1. gaseous BCl, name: boron monochloride: ωB97M-V//ωB97X-D3(BJ) energy change of the cation on relaxation from the neutral geometry -0.23 eV
2. gaseous Hf(NMe2)(OH)2, name: (dimethylamido)dihydroxohafnium: ωB97M-V//ωB97X-D3(BJ) energy change of the cation on relaxation from the neutral geometry -0.21 eV, E(anion, optimized) − E(anion, neutral geometry) -0.10 eV